Formula & Space group & Case & Method & Result \\
\hline
MgO & Fm-3m & La on Mg's site, charge +1 & r2SCAN meta-GGA & La self-force constant (same in all directions) 23.3 eV/Å² \\
β-Ga$_{2}$O$_{3}$ & - & substitutional La on the Ga site (La$_{\mathrm{Ga}}$), uncharged, at the octahedral gallium position & r2SCAN meta-GGA & minimum principal value of the onsite force-constant tensor Φ$_{ii}$ of the lanthanum atom 13.8 eV/Å²; La self-force constant in the principal direction of intermediate stiffness 18.4 eV/Å²; on-site spring constant k$_{max}$ of lanthanum in the direction of greatest stiffness 23.2 eV/Å² \\
4H-SiC & P6$_{3}$mc, #186 & substitutional La on the C site (La$_{\mathrm{C}}$), polytype 4H, h site of the C sublattice, charge q = -1, relaxed geometry with off-site La & r2SCAN meta-GGA & minimum principal value of the onsite force-constant tensor Φ$_{ii}$ of the lanthanum atom 13.4 eV/Å²; La self-force constant in the principal direction of intermediate stiffness 15.7 eV/Å²; on-site spring constant k$_{max}$ of lanthanum in the direction of greatest stiffness 18.1 eV/Å² \\